Mo substituting for Nb in Rb2NbSeCl5 (I4mm) (1 in 4) was studied in DFT (PBEsol), where its substitution energy E$_{sub}$ equals 2.21 eV.

Au incorporated on the Pb sublattice (AuPb) (site 1 of 2) in MgPb$_4$S$_5$ (C2/m, #12) (1-in-12 replacement) was studied in DFT (LDA) (remark: doubtful: it includes the strain energy of another functional's geometry), where its substitution energy E$_{sub}$ equals 2.49 eV.

Within DFT (PBEsol), K incorporated on the Ba sublattice (KBa) in BaSe$_2$S (P$\bar{4}$2$_1$m, #113) (1-in-8 replacement) is found to have a substitution energy E$_{sub}$ of 2.83 eV.

In incorporated on the Sn sublattice (InSn) (5-fold site) in SrRh$_2$Sn$_2$ (Cmme, #67) (1-in-12 replacement) was studied in DFT (r2SCAN), where its substitution energy E$_{sub}$ equals 0.43 eV.

Within DFT (PBEsol), Na substituting for Ti in delta′-Ti2N (I41/amd) (1 in 20) is found to have a substitution energy E$_{sub}$ of 3.74 eV.

As incorporated on the Te sublattice (AsTe) in Na$_5$CuO$_2$Te (P4/mmm, #123) (1-in-4 replacement) was studied in r²SCAN+D3(BJ), where its substitution energy E$_{sub}$ equals 2.55 eV.

Within hybrid DFT (HSE06), Ti incorporated on the Nb sublattice (TiNb) in NbCoAl (I4mm, #107) (1-in-9 replacement) (remark: doubtful: it includes the strain energy of another functional's geometry) is found to have a substitution energy E$_{sub}$ of -0.16 eV.

Cl substituting for Se (next to 6 Pb) in Pb4SnS3Se2 (Cm) (1 in 6) was studied in DFT (PBEsol), where its substitution energy E$_{sub}$ equals -0.34 eV.

Within DFT (r2SCAN), As incorporated on the Se sublattice (AsSe) (site 6 of 7) in W$_3$MoSSe$_7$ (Pm, #6) (1-in-14 replacement) (remark: doubtful: it includes the strain energy of another functional's geometry) is found to have a substitution energy E$_{sub}$ of 1.55 eV.

C incorporated on the S sublattice (CS) (6-fold site) in Bi$_3$TeS$_2$ (P$\bar{3}$m1, #164) (1-in-12 replacement) was studied in r²SCAN+D3(BJ) (remark: doubtful), where its substitution energy E$_{sub}$ equals 5.06 eV.

Ti incorporated on the Ta sublattice (TiTa) in Bi$_3$TaO$_7$ (C222$_1$, #20) (1-in-4 replacement) was studied in DFT (r2SCAN), where its substitution energy E$_{sub}$ equals 1.54 eV.

Hf incorporated on the Ca sublattice (HfCa) in CaPtPdIn (F$\bar{4}$3m, #216) (1-in-8 replacement) was studied in MACE-MPA-0 (machine-learned potential), where its substitution energy E$_{sub}$ equals -1.01 eV.

Within PET-OMat-S (machine-learned potential), Te incorporated on the Se sublattice (TeSe) (site 3 of 4) in TaMo$_3$S$_4$Se$_4$ (P1, #1) (1-in-8 replacement) (remark: doubtful: it includes the strain energy of another functional's geometry) is found to have a substitution energy E$_{sub}$ of 0.56 eV.

Sn incorporated on the Al sublattice (SnAl) in YGaAl$_2$ (P4/mmm, #123) (1-in-16 replacement) was studied in DFT (r2SCAN), where its substitution energy E$_{sub}$ equals 0.16 eV.

Within DFT (LDA), Bi incorporated on the Sn sublattice (BiSn) (site 2 of 3) in ordered Sn$_{0.5}$Ge$_{0.5}$Te (C2, #5) (1-in-9 replacement) (remark: doubtful) is found to have a substitution energy E$_{sub}$ of 0.56 eV.

Bi substituting for W in W2MoReS8 (Imm2) (1 in 4) was studied in SG4 (remark: doubtful: it includes the strain energy of another functional's geometry), where its substitution energy E$_{sub}$ equals 6.06 eV.